Computed values

Formula  Functional  Remark  Transition level above valence band (-1/-2) [eV]  Transition level below conduction band (-1/-2) [eV]  Transition level relative to the vacuum level (-1/-2) [eV]
Ag on W's site in free-standing monolayer 2H-WS2  r2SCAN+rVV10 + SOC  such values missed their lab check  2.19  -0.48  -3.53